When TiZnGa(11-20) surface (P63/mmc) (6.3 Å film) is calculated with GGA-PBEsol, the surface energy is 1.68 J/m2. When Pt7AlGe2 (I4/mmm) is calculated with HSE06, the calculated band gap is 0.00 eV. We ran r2SCAN+SOC on CdHg2S2Se (Cmc21) (remark: doubtful: the gap is so narrow that the bands may be inverted) and found that its hole mass (harmonic mean over directions) is 0.121 m_e. We ran GGA-PBEsol on Sc6Sn2Si (P-62m) and found that its density of states within about 0.2 eV of the Fermi level is 1.480 states/eV per atom, its shear modulus (Hill average) is 45.30 GPa, its Young's modulus (Hill average) is 114.4 GPa, its elastic constant C11 is 149.4 GPa, its elastic constant C12 is 46.92 GPa and its elastic constant C13 is 61.17 GPa. When W3Mo2S7Se3 (Cm) is calculated with r2SCAN+D3(BJ), the energy of formation is -0.92 eV/atom. When PuZnGa (Imma) is calculated with GGA-PBEsol, the density of states within about 0.4 eV of the Fermi level is 1.601 states/eV per atom, the spin polarisation near the Fermi level is 71.75 %, the largest spin moment on one atom is 5.162 μB and the energy of mixing from PuZn2 and PuGa2 in the Fd-3m structure is -32.58 meV/atom. We ran LDA on a neutral Ti-on-Ir antisite in TiIrCuAl6 (P4mm) (36-atom cell, from the pure elements) and found that its defect formation energy is 2.83 eV. We ran r²SCAN on ordered Nb2Te2.5S0.5 (Cm) (remark: doubtful: it includes the strain energy of another functional's geometry) and found that its energy of mixing from Nb2Te3 and Nb2S3 in the C2/m structure is 22.4 meV/atom. We ran rev-vdW-DF2 on Al2InGaTe2Se2 (Pm) and found that its hole mass (harmonic mean over directions) is 0.193 m_e and its energy of mixing from In3GaTe2Se2 and Al3GaTe2Se2 in the R3m structure is -9.161 meV/atom. When a neutral vacant Sb site (Va_{Sb}) (3-fold site) in Sb3Se2 (R-3m) (35-atom cell, Sb-rich) is calculated with rVV10, the defect formation energy is 0.64 eV. We ran r²SCAN on Sc4Pd2AuIn (R-3m) and found that its density of states within about 0.2 eV of the Fermi level is 0.661 states/eV per atom. We ran GGA-PBEsol on ZrAu2Al (P63/mmc) and found that its lowest optical phonon at the zone centre (negative if imaginary) is 63.31 cm⁻¹. We ran r2SCAN+rVV10 on Ti2WAl(110) surface (P4/mmm) (9.1 Å film) and found that its density of states within about 0.2 eV of the Fermi level is 0.913 states/eV per atom. When Ti2Ru6C (Fm-3m) is calculated with GGA-PBEsol, the density of states within about 0.4 eV of the Fermi level is 0.994 states/eV per atom. When a (110) film of Pd4AuCu (about 12 Å thick, with Li for the outermost Au) is calculated with optPBE-vdW, the work function is 4.84 eV. When LaAgPb (P63mc) is calculated with LDA, the density of states within about 0.2 eV of the Fermi level is 0.208 states/eV per atom. We ran HSE06 on a neutral vacant Yb site (Va_{Yb}) in AlB2-type YbB2 (54-atom cell, B-rich) (remark: doubtful: it includes the strain energy of another functional's geometry) and found that its defect formation energy is 2.95 eV. We ran HSE06 on Zn substituting for Mg in MgSc2CSn (P2/m) (1 in 6) and found that its substitution energy is 0.64 eV. We ran GGA-PBEsol on EuGa2Al2(100) surface (I4/mmm) (4.2 Å film) and found that its spin polarisation near the Fermi level is 57.11 % and its largest spin moment on one atom is 6.870 μB. When Br replacing Cl (Br_{Cl}) in a sheet of ScOCl (1 in 8) is calculated with HISS, the electron affinity is 3.03 eV. We ran GGA-PBEsol on a (100)-oriented slab of Ba2TiSe4 (about 7 Å thick (on the ordered crystal's own axes), with Te for the outermost Se) and found that its work function is 4.32 eV. When Si replacing Ga (Si_{Ga}) (site 1 of 3) in FeGa (R-3m) (1 in 13) is calculated with N12 (remark: doubtful: it includes the strain energy of another functional's geometry), the substitution energy is -1.13 eV. We ran MACE-MPA-0 (machine-learned potential) on Ca2Rh2Zn (C2/c) and found that its lowest optical phonon at the zone centre (negative if imaginary) is 66.37 cm⁻¹. We ran LDA on Ba4Ca3MgGe4 (Pm) (remark: doubtful: it includes the strain energy of another functional's geometry) and found that its energy of formation is -0.67 eV/atom.